Calculated properties

When interstitial O at the (211) twin boundary in θ-CuAl2 (one solute atom per 0.74 nm²) is calculated with DFT (PBEsol) (remark: not checked against measurements), the most negative segregation energy from an interstitial site in bulk CuAl2 (negative if segregation is favoured) is -0.41 eV.